Task: estimate the B2GP-PLYP-D3(BJ)//ωB97X-D3(BJ) result for the gas-phase dissociative electron attachment e⁻ + SnH2(NMe3) → SnH(NMe3) + H⁻ (remark: not checked against measurements).
Answer: thermochemical onset at 0 K 2.17 eV

Q: What does CCSD(T)//ωB97X-D3(BJ) give for the gas-phase dissociative ionization e⁻ + AlMe(SiH3) → AlMe⁺ + SiH3 + 2 e⁻ (remark: not checked against measurements)?
A: The thermochemical onset at 0 K is 9.25 eV.

Task: estimate the B2GP-PLYP-D3(BJ)//ωB97X-D3(BJ) result for the electron-impact fragmentation of SiHI$_2$ gas into the cation SiI$_2$⁺ and the atomic anion H⁻ (remark: not checked against measurements).
Answer: thermochemical onset at 0 K 10.16 eV

Q: What does ωB97M-V//ωB97X-D3(BJ) give for the gas-phase electron-impact dissociative ionization e + InH(NH$_2$) → In(NH$_2$)⁺ + H + 2e (remark: not checked against measurements)?
A: The thermochemical onset at 0 K is 9.00 eV.

Task: estimate the CCSD(T)//ωB97X-D3(BJ) result for the gas-phase dissociative ionization e⁻ + InH(NMe3) → InH + NMe3⁺ + 2 e⁻ (remark: not checked against measurements).
Answer: thermochemical onset at 0 K 8.38 eV

Q: What does ωB97M-V//ωB97X-D3(BJ) give for the gas-phase DEA reaction CH$_3$OO + e⁻ → OCH$_3$ + O⁻ (parent molecule: methylperoxyl radical) (remark: not checked against measurements)?
A: The thermochemical onset at 0 K is 1.16 eV.

Q: What does ωB97M-V//ωB97X-D3(BJ) give for the gas-phase ion-pair formation e⁻ + GaMe3(NCMe) → GaMe2(NCMe)⁺ + CH3⁻ + e⁻ (NCMe: acetonitrile) (remark: not checked against measurements)?
A: The thermochemical onset at 0 K is 7.89 eV.

Q: What does ωB97M-V//ωB97X-D3(BJ) give for the gas-phase dissociative electron attachment e⁻ + V(OMe) → V + OCH3⁻ (remark: not checked against measurements; a ground state's spin is unsure)?
A: The thermochemical onset at 0 K is 2.24 eV.

Task: estimate the r²SCAN-D4//ωB97X-D3(BJ) result for the gas-phase dissociative ionization e⁻ + OSiMe3 → SiMe3⁺ + O + 2 e⁻ (parent molecule: trimethylsiloxyl radical) (remark: not checked against measurements).
Answer: thermochemical onset at 0 K 11.30 eV

Q: What does PBE0-D3(BJ)//ωB97X-D3(BJ) give for the ion-pair process e⁻ + Mo(CO)$_2$ → [Mo(CO)]⁻ + [CO]⁺ + e⁻ (gas phase) (remark: not checked against measurements; a ground state's spin is unsure)?
A: The thermochemical onset at 0 K is 15.11 eV.

Q: What does r²SCAN-D4//ωB97X-D3(BJ) give for the gas-phase dissociative ionization e⁻ + Cu(acac)(PH3) → Cu(acac)⁺ + PH3 + 2 e⁻ (acac: acetylacetonato) (remark: not checked against measurements; the double hybrid and the other functionals disagree)?
A: The thermochemical onset at 0 K is 8.93 eV.

Q: What does CCSD(T)//ωB97X-D3(BJ) give for the gas-phase DEA reaction VOBr$_3$ + e⁻ → VOBr$_2$ + Br⁻ (remark: not checked against measurements; some of this molecule's thresholds have a large triples correction)?
A: The thermochemical onset at 0 K is -0.39 eV.

Task: estimate the r²SCAN-D4//ωB97X-D3(BJ) result for the gas-phase dissociative electron attachment e⁻ + Ge(OH)(OtBu) → Ge(OH)⁻ + OtBu (remark: not checked against measurements).
Answer: thermochemical onset at 0 K 3.14 eV

Q: What does PBE0-D3(BJ)//ωB97X-D3(BJ) give for the gas-phase dissociative ionization e⁻ + HfCl3I → HfCl2I + Cl⁺ + 2 e⁻ (remark: not checked against measurements)?
A: The thermochemical onset at 0 K is 18.15 eV.

Q: What does PBE0-D3(BJ)//ωB97X-D3(BJ) give for the gas-phase dissociative electron attachment e⁻ + ZnH(NHtBu) → ZnH⁻ + NHtBu (remark: not checked against measurements)?
A: The thermochemical onset at 0 K is 2.43 eV.

Q: What does ωB97M-V//ωB97X-D3(BJ) give for the electron-impact fragmentation of GaHCl$_2$ gas into the cation GaCl$_2$⁺ and the atomic anion H⁻ (remark: not checked against measurements)?
A: The thermochemical onset at 0 K is 10.64 eV.

Task: estimate the B2GP-PLYP-D3(BJ)//ωB97X-D3(BJ) result for the gas-phase dissociative electron attachment e⁻ + SiMe(NHMe) → SiMe⁻ + NHMe (remark: not checked against measurements).
Answer: thermochemical onset at 0 K 3.53 eV

Task: estimate the B2GP-PLYP-D3(BJ)//ωB97X-D3(BJ) result for the gas-phase ion-pair formation e⁻ + Zr(tBu)Cl3 → Zr(tBu)Cl2⁺ + Cl⁻ + e⁻ (remark: not checked against measurements).
Answer: thermochemical onset at 0 K 8.12 eV

Task: estimate the PBE0-D3(BJ)//ωB97X-D3(BJ) result for the dipolar dissociation (DD) channel e⁻ + Mg(SiH$_3$)Cl → [SiH$_3$]⁻ + [MgCl]⁺ + e⁻ (gas phase) (remark: not checked against measurements).
Answer: thermochemical onset at 0 K 8.95 eV

Task: estimate the PBE0-D3(BJ)//ωB97X-D3(BJ) result for the gas-phase dissociative ionization e⁻ + SiMe3(O2CH) → SiMe3 + O2CH⁺ (rearranged) + 2 e⁻ (remark: not checked against measurements).
Answer: thermochemical onset at 0 K 12.74 eV

Q: What does PBE0-D3(BJ)//ωB97X-D3(BJ) give for the gas-phase dissociative electron attachment e⁻ + Si(OH)2(OEt)2 → Si(OH)(OEt)2 + OH⁻ (remark: not checked against measurements)?
A: The thermochemical onset at 0 K is 4.06 eV.

Task: estimate the r²SCAN-D4//ωB97X-D3(BJ) result for the gas-phase dissociative ionization e⁻ + GeH3Cl → GeH2Cl + H⁺ + 2 e⁻ (remark: not checked against measurements).
Answer: thermochemical onset at 0 K 16.99 eV

Task: estimate the PBE0-D3(BJ)//ωB97X-D3(BJ) result for dissociative attachment (e + SBr → S⁻ + Br, gas phase) (remark: not checked against measurements).
Answer: thermochemical onset at 0 K 0.57 eV

Q: What does CCSD(T)//ωB97X-D3(BJ) give for the electron-induced fragmentation of a free V(SH) molecule into a singly charged vanadium cation, neutral SH and 2 outgoing electrons (remark: not checked against measurements)?
A: The thermochemical onset at 0 K is 9.91 eV.